First-principles data

At the DFT-r2SCAN level, a Ga atom (bonded to 4 O; 3.87 Å from the defect) at interstitial H (charge -1; as H on metal; nearest metals Zn at 1.7 Å, In at 1.9 Å, Zn at 2.7 Å, In at 2.9 Å and Ga at 3.3 Å) in a-InGaZnO$_{4}$ (remark: not checked against measurements; a learned potential made the glass; usually not the lowest form at this charge; includes a lasting rearrangement of the glass; without the cell's charged background, about 0.2 eV higher per unit of positive charge; with the core hole its sign may differ) shows an initial-state chemical shift of the Ga 1s binding energy from its mean in the defect-free film of -0.32 eV and a Ga 1s BE shift (initial state only, same atom, defective minus pristine) of -0.06 eV.
According to rev-vdW-DF2, free-standing 1T-PtSe$_{2}$ monolayer with Y at the Se site (remark: depends on the cell's size; the same atoms are lower as another defect; not checked against measurements) has a formation energy when neutral (from hcp Y and solid Se) of -0.34 eV.
According to r2SCAN+rVV10, the etch step (*GeH)(*Si)2SiH + HF(g) → (*Si)2SiHF + *GeH2 (HF breaking the Si-Ge dimer bond) on Si$_{0.5}$Ge$_{0.5}$(100)-(2×1):H (one H per dimer atom) (initial coordination shell of Si: H at 1.49 Å, two Si at 2.35 and 2.36 Å, Ge at 2.46 Å, rupture of the 2.46 Å bond, supercell area 1.22 nm²) (remark: its k-points omit Γ, so the gap may be too wide; one random arrangement of the alloy) has a vacuum-aligned HOMO level of the starting slab of -5.06 eV and a LUMO level of the slab before the etch step (E$_{vac}$ = 0) of -3.38 eV.
At the r2SCAN-D4//PBE0-D3(BJ) level, the gas-phase reaction ZrCl4(NHMe2) → ZrCl4 + HNMe2 (remark: not checked against measurements) shows a BDE at 298 K of 99.5 kJ/mol.
At the r2SCAN+rVV10 level, MoO2Cl2 adsorbed on bare Ru(0001) (coverage 0.99 per nm², intact) (remark: partly dissociated, with a bond stretched by over 18%; at best metastable, as a reacted form is lower in r2SCAN+rVV10) shows a shortest Cl-Ru bond length between adsorbate and surface of 2.53 Å, a shortest Mo-Ru bond length between adsorbate and surface of 2.44 Å, a shortest O-Ru bond length between adsorbate and surface of 2.08 Å, a largest adsorption-induced change in Mo-Cl bond length of 0.451 Å and a largest adsorption-induced change in Mo-O bond length of 0.111 Å.
According to DFT-r2SCAN, an Al substitutional on Si complexed with a C substitutional on O (AlSi–CO) in low quartz (silicon(IV) oxide) (charge +1, C1 symmetry, atom: the defect's C, with 1 O, 1 Si and 1 Al as neighbours) has a largest wavenumber from the one-atom partial Hessian (rest of the lattice frozen) of 1156 cm-1, an Einstein wavenumber along the intermediate principal axis (all other atoms fixed) of 731 cm-1 and an Einstein-oscillator wavenumber ν̃_E for one atom vibrating along its axis of smallest force constant in an otherwise rigid lattice of 506 cm-1.
At the HSE06 (partly with r2SCAN force constants) + T-matrix and Boltzmann transport level, a Mg substitutional on Si (MgSi) in 4H-carborundum (4H, Si(k) site, q = -2, defect concentration 1×10²⁰ cm⁻³, free-carrier scattering neglected, directionally averaged) (remark: the same calculation in r2SCAN missed its lab check on dopants that give free carriers; the defect's scattering is probably a little low) shows a relative decrease in lattice thermal conductivity κ$_{L}$ at room temperature of 32 % and an increase in thermal resistivity at room temperature of 1.0 m K/kW.
According to BEEF-vdW on rescaled rev-vdW-DF2 geometries, C in place of one Cu atom 1.0 Å below the Al-terminated θ-CuAl2(001) surface (C relaxes off the site) (remark: the same calculation in rev-vdW-DF2 missed its lab check on pure metals) has an E$_{sub}$ (C from CH$_{4}$(g) − 2 H$_{2}$(g), Cu to Cu(s)) of 2.43 eV and a segregation energy ΔE$_{seg}$ referenced to a like site 3.5 Å beneath the surface (negative values favour this site) of -1.11 eV.
At the DFT-HSE06 level, an Ag interstitial defect (Ag$_{\mathrm{i}}$) in m-hafnium(IV) oxide (in the lowest-lying minimum on its diffusion path) (remark: a rival form or path lies close; the supercell may bias an open shell's anisotropy; not checked against measurements) shows a lowest principal value of the elastic dipole tensor for q = +2, E$_{F}$ = E$_{VBM}$ (positive = expansive) of 7.1 eV, an intermediate principal value of the elastic dipole tensor (positive = expansive) for charge state +2, Fermi level at the VBM of 18.0 eV and a largest eigenvalue of the defect force-dipole tensor at charge +2, with the Fermi level at the valence band edge (positive when the defect expands the lattice) of 20.6 eV.
According to ωB97M-V/SMD//B3LYP-D4, the first intermediate in the aqueous cleavage of the Si-N bond of Si(OSiH3)(NH2)2-NHSiH3 (a cluster model of silicon oxynitride) by H3PO4 (3 further explicit waters, etchant at 1 mol/L, associative path; at this point: adduct) has a Si-N WBO (bond to leaving group) of 0.77, a central Si atomic charge (IAO) of 1.76 e and an IAO charge on the leaving N of -1.18 e.
According to HSE06 (partly with r2SCAN force constants) + T-matrix and Boltzmann transport, Ti on Al's site in wurtzite AlN in P63mc (charge +1, no free-carrier scattering, 1e20 defects/cm³) (remark: the same calculation in r2SCAN missed its lab check on dopants that give free carriers; the defect's scattering is probably a little low) has an in-plane (⊥ c) lattice thermal conductivity at room temperature of 236 W m-1 K-1 and a phonon thermal conductivity parallel to the c-axis at room temperature of 216 W m-1 K-1.
At the ωB97M-V without VV10//ωB97X-D3(BJ) level, gaseous CHF2CH2 (name: 2,2-difluoroethyl radical) shows a molecular dipole moment of 2.22 D.
According to RPBE + harmonic transition-state theory on rescaled r2SCAN geometries and vibrations, Cl hopping between interstitial positions in TiSi$_{2}$ (titanium disilicide) in No. 70 (between jumps Cl replaces a lattice Si and forces it out, transport along [001], where it is fastest, lattice parameters a, b, c in increasing order, exposed to HCl and H$_{2}$ at 1 bar each, extrapolated from the dilute regime ignoring compound formation) (remark: not checked against measurements) has a log10 permeability in atoms/(m·s) at 100 °C of -61.3, a log10 permeability in atoms/(m·s) at 400 °C of -26.6 and a log10 permeability in atoms/(m·s) at 800 °C of -10.5.
According to r2SCAN ΔSCF on r2SCAN+rVV10 geometries, a surface Al atom (bonded to 3 O, and to I of the adsorbate; 0.3 Å above the adsorbate-free surface's top heavy atom) beside intact adsorbed SiH2I2 on bare α-Al2O3(0001) (coverage 0.73 per nm²) (remark: its lab check passed, but had no case like this; at best metastable, as a reacted form is lower) has a XPS chemical shift of Al 2p3/2 from the substrate component of 0.14 eV, an Al 2p3/2 XPS shift due to initial-state effects, measured from the substrate's own peak of 0.03 eV and a final-state contribution to the Al 2p3/2 core-level shift relative to the substrate peak of 0.11 eV.
According to r2SCAN+rVV10, the reaction Si-O + H2O → Si-OH + H-O of one molecule with one Si-O bond in HfSiO$_{4}$ (amorphous) (for one 1.59 Å Si–O bond chosen for a low-energy transition state, attacked Si bonded to 4 O, leaving O bonded to 1 Si and 1 Hf with a bond angle of 117°) (remark: barely checked against measurements; a learned potential made the glass; other bonds change too; probably about 0.2 eV too low, to judge by coupled cluster on molecules; the search is unsure in glasses with a metal; the attacked bond doesn't fully break) has a ΔE‡ (relative to the separated gas molecule and glass) of -0.43 eV.
According to transition-state theory on ωB97M-V//r2SCAN+rVV10, the reaction Cl* + SiH4 → H* + SiH3Cl on Si(100)-(2×1), with one Cl on each dimer atom (1.18 nm² cell, gas at 10 Pa) (remark: r2SCAN+rVV10 missed its lab check on sticking probabilities) has a log10(r$_{net}$ / s⁻¹) per site at 150 °C, competing reactions neglected of -16.9, a log10(r$_{net}$ / s⁻¹) per site at 250 °C, competing reactions neglected of -13.3, a log10(r$_{net}$ / s⁻¹) per site at 350 °C, competing reactions neglected of -10.9 and a log10(r$_{net}$ / s⁻¹) per site at 450 °C, competing reactions neglected of -9.1.